DFT (PBEsol) gives monoclinic B6As5Sb (Pm) a hole mass (harmonic mean over directions) of 0.239 m_e, a shear modulus (Hill average) of 117.4 GPa, a Young's modulus (Hill average) of 272.1 GPa, a Poisson's ratio (Hill average) of 0.159 and a Vickers hardness (empirical estimate) of 17.73 GPa.